HSE06 hybrid DFT predicts that a Sn_Al center in AlAg3La (#107) (1 in every 5 substituted) has a substitution energy of -0.59 eV.

DFT (PBEsol) predicts that a Ca_Yb center (site 1 of 3) in Au3Yb7 (#186) (1 in every 28 substituted) has a substitution energy of 0.13 eV.

DFT (PBEsol) predicts that a Cl_O center in ULi6O6 (#166) (1 in every 24 substituted) has a substitution energy of 2.36 eV.

r2SCAN meta-GGA predicts that a Pb_Cu center in Cu3Pt (#221) (1 in every 24 substituted) has a substitution energy of 0.59 eV.

r2SCAN meta-GGA gives an As_C center in RbC2O2 (#2) (1 in every 12 substituted) a substitution energy of 1.91 eV.

HSE06 hybrid DFT predicts that a Pt_Si center in cubic perovskite SrSiO3 (1 in every 8 substituted) (remark: doubtful: it includes the strain energy of another functional's geometry) has a substitution energy of 7.40 eV.

DFT (PBEsol) gives Hf substituting for Y (10-fold site) in Y2NiGe6 (Pm) (1 in 8) a substitution energy of 0.91 eV.

SevenNet-l3i5 (machine-learned potential) predicts that a Cl_S center (5-fold site) in CuURbS3 (#63) (1 in every 18 substituted) has a substitution energy of -0.20 eV.

r2SCAN+rVV10 gives a Cd_Sc center in BiScO4 (#65) (1 in every 4 substituted) a substitution energy of 8.68 eV.

HSE06 hybrid DFT gives a Pb_Ta center in Mo2WTa2Si3 (#15) (1 in every 8 substituted) (remark: doubtful: the cell isn't fully relaxed) a substitution energy of 5.12 eV.

SevenNet-l3i5 (machine-learned potential) gives a P_B center in AlB2-type YB2 (1 in every 16 substituted) a substitution energy of -1.31 eV.

BEEF-vdW gives Co substituting for Zn (site 2 of 3) in Y2AgZn4Al3 (C222) (1 in 12) (remark: doubtful: it includes the strain energy of another functional's geometry) a substitution energy of 0.07 eV.

DFT (PBEsol) predicts that a Br_Se center (site 5 of 5) in Hg6SSe5 (#1) (1 in every 10 substituted) has a substitution energy of -0.21 eV.

HSE06 hybrid DFT predicts that an As_S center (2-fold site) in NaH2S2O4 (#5) (1 in every 8 substituted) has a substitution energy of 0.98 eV.

r2SCAN meta-GGA gives a Zn_Cd center (site 1 of 4) in Cd6S5Se (#146) (1 in every 12 substituted) a substitution energy of -0.23 eV.

r2SCAN meta-GGA predicts that an O_N center in Co2BaN2 (#140) (1 in every 12 substituted) has a substitution energy of -1.28 eV.